First-principles data

1. TiTaMo4 [Cmmm], neutral Mo vacancy (site 2 of 2), 36-atom cell, from the pure elements: HSE (remark: doubtful: it includes the strain energy of another functional's geometry) formation energy E_f 4.19 eV
2. LiRuF6 [P312], neutral He_i center, supercell size: 24 atoms, reference: pure elements: GGA-PBEsol formation energy E_f 0.56 eV
3. KCuHfS3 [Cmcm], neutral Hf-on-Cu antisite, 36-atom cell, from the pure elements: r²SCAN+rVV10 formation energy E_f 0.79 eV
4. PdNi3Au3In3 [P3m1], neutral Va_Ni center (next to 5 Au, 3 In and 3 Ni), supercell size: 30 atoms, reference: pure elements: GGA-PBEsol formation energy E_f 0.56 eV
5. CoAl3 [P63/mmc], neutral Al_Co center, Al-rich limit, 32-atom supercell: GGA-PBEsol formation energy E_f 2.35 eV
6. Zr3TiN4 [Cmmm], neutral Zr vacancy (site 1 of 2), 32-atom cell, from the pure elements: HSE (remark: doubtful: it includes the strain energy of another functional's geometry) formation energy E_f 2.30 eV
7. GeSi12C3 [P1], neutral Va_Si center (site 9 of 12), supercell size: 32 atoms, reference: pure elements: HSE (remark: doubtful: it includes the strain energy of another functional's geometry) formation energy E_f 1.17 eV
8. ScMnRh6 [Pmmm], neutral Sc vacancy, 32-atom cell, from the pure elements: GGA-PBEsol formation energy E_f 4.62 eV
9. Mg9LaRh3 [P-1], neutral Rh_Mg center (next to 8 Mg and 2 Rh), supercell size: 26 atoms, reference: pure elements: GGA-PBEsol formation energy E_f -0.69 eV
10. NaSrTa2O6 [Cmmm], neutral Va_Ta center, supercell size: 30 atoms, reference: pure elements: GGA-PBEsol formation energy E_f 9.06 eV
11. Li2TeI6, neutral Li-on-Te antisite in a sheet, 63-atom cell, from the pure elements: r²SCAN (remark: doubtful: it includes the strain energy of another functional's geometry) formation energy E_f 0.60 eV
12. Ti5Ge3 [Fmmm], neutral Va_Ti center (14-fold site), Ti-rich limit, 32-atom supercell: MACE-MPA-0 (machine-learned potential) formation energy E_f 1.99 eV
13. Ba3SrPt3 [R-3], neutral Va_Ba center, supercell size: 28 atoms, reference: pure elements: PET-MAD-S 1.6 (machine-learned potential) formation energy E_f 2.47 eV
14. Ta4WCr [P4/mmm], neutral W_Cr center, supercell size: 24 atoms, reference: pure elements: r²SCAN+rVV10 formation energy E_f -0.37 eV
15. FeRhPdZn [F-43m], neutral Va_Rh center, supercell size: 32 atoms, reference: pure elements: PET-OMat-S (machine-learned potential) formation energy E_f 1.45 eV
16. Ta2CS2, neutral Va_S center in a sheet, supercell size: 35 atoms, reference: pure elements: PET-OMat-S (machine-learned potential) formation energy E_f 1.83 eV